Simulation summary

At the LAK on r2SCAN geometries level, an O atom (bonded to 4 In; 2.86 Å from the defect) at interstitial H (charge -1; as a hydroxyl; nearest metals Ga at 2.4 Å, Zn at 2.5 Å, In at 2.6 Å, In at 2.8 Å and In at 2.9 Å) in amorphous In-Ga-Zn-O (In:Ga:Zn = 3:1:1) (remark: such values missed their lab check; a learned potential made the glass; it may ionize in a larger cell; metals trap two of the electrons, and in HSE06 such forms are almost never as stable as charge +1; includes a lasting rearrangement of the glass; the sign means little, as η is near 1) shows a nuclear quadrupole coupling constant C_Q of ¹⁷O of 2.57 MHz. At the RPBE ΔSCF on r2SCAN+rVV10 geometries level, a C atom (in CO; bonded to O, and to 4 W of the surface) of the adsorbed product of the step Co(C5H5)(CO)* → Co(C5H5)* + CO* (earlier: CoCp(CO)2 dissociates at its bond to CO) on bare W(110) surface (coverage 0.88 per nm²) (remark: not checked against measurements; the product may have lower forms) shows a C 1s binding energy shift vs. C bound to O and Co in gaseous CpCo(CO)2 (adsorbate-free surface's work function added) of -3.14 eV.